Computed values

## MoW₄Nb₂Ta (space group Pmmm, orthorhombic), substitutional titanium impurity at the niobium site (Ti_Nb), 1 out of 8
PBEsol results
substitution energy: 0.00 eV

## Pt₈LaCa₃ (space group Cm, monoclinic), substitutional yttrium impurity at the calcium site (Y_Ca) (next to 4 Ca and 12 Pt), 1 out of 9
r²SCAN+SOC results
remark: doubtful: it includes the strain energy of another functional's geometry
substitution energy: -0.58 eV

## Mg2SiTe4 (space group I-42m), Ga substituting for Si, 1 in 8
r2SCAN results
substitution energy: 0.21 eV

## cubic perovskite CaRbH₃, substitutional silver impurity at the calcium site (Ag_Ca), 1 out of 8
PET-OMat-S (machine-learned potential) results
substitution energy: 3.48 eV

## ZrTi2Pt9 (space group P4/mmm), Ta substituting for Ti, 1 in 4
PET-OMat-S (machine-learned potential) results
substitution energy: 0.97 eV

## InSiTe₃ (space group P3̄1m, trigonal), substitutional rhodium impurity at the indium site (Rh_In), 1 out of 6
optB88-vdW results
remark: doubtful: it includes the strain energy of another functional's geometry
substitution energy: 0.17 eV

## La8As5P (space group I-4), Zr substituting for La (9-fold site), 1 in 16
rSCAN results
remark: doubtful: it includes the strain energy of another functional's geometry
substitution energy: 1.29 eV

## BiPbO₂Cl (space group P2₁/m, monoclinic), substitutional germanium impurity at the bismuth site (Ge_Bi), 1 out of 8
HSE06 results
substitution energy: 0.69 eV

## Ga5Al3P6As2 (space group Cm), Pb substituting for Al (next to 3 As and 1 P), 1 in 6
LDA results
remark: doubtful: it includes the strain energy of another functional's geometry
substitution energy: 2.30 eV

## Sn₆GeSi₅ (space group Pm, monoclinic), substitutional gallium impurity at the silicon site (Ga_Si) (site 3 of 5), 1 out of 10
HSE06 results
substitution energy: -0.03 eV

## gamma-MoC (space group P-6m2), Si substituting for C, 1 in 18
HSE06 results
substitution energy: 2.89 eV

## CdTlNaTe₂ (space group C2/m, monoclinic), substitutional indium impurity at the cadmium site (In_Cd), 1 out of 6
AM05 results
remark: doubtful: it includes the strain energy of another functional's geometry
substitution energy: 0.59 eV

## In4Ga3As6Sb (space group Cm), Se substituting for As (site 2 of 6), 1 in 18
SCAN+rVV10 results
remark: doubtful: it includes the strain energy of another functional's geometry
substitution energy: 0.02 eV

## Pt₂Ir₂La₂P₃ (space group I4̄m2, tetragonal), substitutional selenium impurity at the phosphorus site (Se_P) (5-fold site), 1 out of 12
r²SCAN+SOC results
remark: doubtful: it includes the strain energy of another functional's geometry
substitution energy: 1.37 eV

## Zr7C3N4 (space group Cm), Si substituting for C (site 2 of 3), 1 in 9
PBEsol results
substitution energy: 3.21 eV

## Nb₃S₄ (space group P6₃/m, hexagonal), substitutional silver impurity at the niobium site (Ag_Nb), 1 out of 12
optB88-vdW results
remark: doubtful: it includes the strain energy of another functional's geometry
substitution energy: 3.04 eV